Computed values

HSE06+D3 run on In2SeS (space group Pmn21), sheet, 1 layer finished: calculated Eg (direct) = 2.588 eV
r2SCAN+D3(BJ) run on Sr3Bi2S4Te2 (space group R-3m), neutral Bi antisite on the Te site (Bi(Te)), 33-atom cell (remark: doubtful: the moment doesn't fit the electron count, so bands are partly filled on this k-mesh) finished: net μ_spin per cell = 0.556 Bohr magnetons, maximum local spin moment = 0.111 Bohr magnetons
r2SCAN+SOC run on Ca4MgAg (space group P4/mmm), neutral Mg-on-Ca antisite (4-fold site), 24-atom cell, from the pure elements (remark: doubtful: it includes the strain energy of another functional's geometry) finished: ΔEf = 0.17 eV
HSE06 hybrid DFT run on Sc2Co2Si (space group C2/m) finished: DOS near EF (about ±0.4 eV) = 0.578 states/eV per atom
r2SCAN meta-GGA run on Sn2Ge9Si (space group P3m1), Ga replacing Ge (Ga(Ge)) (site 7 of 9), 1 in 36 finished: calculated gap between the highest occupied and lowest unoccupied levels = 0.000 eV
DFT (PBEsol) run on InAl4N5 (space group Imm2), neutral In-on-Al antisite (site 1 of 2), 50-atom cell, from the pure elements finished: ΔEf = 3.35 eV
r2SCAN+SOC run on V3W5 (110) (space group P4/mmm), 4.4 Å film finished: work function Φ = 4.75 eV
DFT (PBEsol) run on Y2CuO4 (space group Cmce), Lu replacing Y (Lu(Y)), 1 in 8 finished: substitutional energy = 0.20 eV
rev-vdW-DF2 run on BiSbSTe2 (space group P1), neutral Sb vacancy (6-fold site), 30-atom cell finished: avg. 1NN radial relaxation around the defect (+ outward, − inward) = -0.068 Å, max. displacement of host atoms = 0.210 Å
HSE06 hybrid DFT run on Ga5N2Sb3 (space group Cm) finished: calculated band gap = 0.00 eV
r2SCAN meta-GGA run on V4GeSiN2 (space group P-6m2) finished: DOS near EF (about ±0.2 eV) = 0.815 states/eV per atom
r2SCAN meta-GGA run on FeBi2F8 (110) (space group C2/m), 11.5 Å film finished: magnetic moment = 0.36 μB/atom
SevenNet-l3i5 (machine-learned potential) run on BeCd2O3 (space group Cmc2_1) (remark: without LO-TO splitting) finished: ω_max(Γ) = 717 cm-1
rVV10 run on SbSeCl (space group C2/m), 2D slab, 2 layers finished: electron affinity (EA) = 5.17 eV
r2SCAN meta-GGA run on MgScPt (001) (space group Pnma), 12.4 Å film finished: DOS near EF (about ±0.2 eV) = 0.598 states/eV per atom
DFT-LDA run on rhombohedral Ni3Se2 (10-10) (space group R32), 8.6 Å film finished: work function Φ = 4.97 eV
MS0 run on Y4RuIr (space group C2/c) finished: DOS near EF (about ±0.4 eV) = 0.778 states/eV per atom
r2SCAN meta-GGA run on Nb2IrPd, (110)-oriented film, about 8 Å thick, with V for the outermost Nb finished: DOS near EF (about ±0.2 eV) = 0.848 states/eV per atom
DFT-LDA run on Mg3TaIr4 (space group P4/mmm), Pt replacing Ir (Pt(Ir)), 1 in 16 finished: DOS near EF (about ±0.4 eV) = 0.234 states/eV per atom
PET-MAD-S 1.6 (machine-learned potential) run on ordered Mo0.5W0.5Te2 (space group Pmn2_1) (remark: doubtful: it includes the strain energy of another functional's geometry) finished: alloy formation enthalpy from the P21/m parent compounds MoTe2 and WTe2 = 4.072 meV/atom
DFT (PBEsol) run on ordered Mg0.5Cd0.25Zn0.25S (space group I-42m), Bi replacing Cd (Bi(Cd)), 1 in 4 (remark: doubtful) finished: net μ_spin per cell = 0.185 Bohr magnetons, maximum local spin moment = 0.048 Bohr magnetons
PET-OMAD-S (machine-learned potential) run on LaZr8 (space group I4/mmm) finished: formation energy from the elements = 0.10 eV per atom
rev-vdW-DF2 run on LaY4Ag (space group P4/mmm) finished: calculated band gap = 0.00 eV
DFT-LDA run on YCoF5 (space group C2/c), neutral Co antisite on the Y site (Co(Y)), 28-atom cell finished: net μ_spin per cell = 16 Bohr magnetons, maximum local spin moment = 2.778 Bohr magnetons